First-principles data

Formula & Case & Method & r(Pt–O) for the bond formed in the first product [Å] & MBO of the newly formed Pt–O bond in product 1 & Hirshfeld partial charge on the Pt atom of the first product [e] & Newly formed H–C bond distance in product 2 [Å] & Mayer's bond order for the new hydrogen-carbon bond in the second-listed product \\
\hline
gas-phase protolysis Pt(CH3)2(cod) + H2O2 → Pt(CH3)(OOH)(cod) + CH4 & cod: 1,5-cyclooctadiene & ωB97X-D3(BJ) & 1.98 & 0.72 & 0.43 & 1.10 & 1.00 \\